[HSE] tetragonal perovskite BaO3Ti, H_O, 1b site, 2 Ti neighbours, mean distance 2.05 Å, μ_i = μ_i(elemental phase) (remark: the perfect host is probably unstable at 0 K; not checked against measurements): formation energy with Fermi level in mid gap = 2.67 eV, most stable charge with Fermi level in mid gap = 1 e, formation energy with Fermi level at valence band top (charge +1) = 0.99 eV, formation energy with Fermi level at valence band top (charge 0) = 4.09 eV
[r²SCAN+rVV10] H-covered Si0.75Ge0.25(001)-2×1, strained to the lattice of Si (−1.0%), reaction H* + H* → H2(g) (recombinative desorption) at neighbouring atoms of two dimers in one row (Ge-H and Ge-H), 2.36 nm² cell (remark: one random arrangement of the alloy): H-H distance at the transition state (a bond that the reaction forms) = 0.78 Å, Ge-H distance at the transition state (a bond that the reaction breaks, shorter of two) = 2.41 Å, Ge-H distance at the transition state (a bond that the reaction breaks, longer of two) = 2.41 Å, lower bound on the transition state's imaginary frequency = 168 cm-1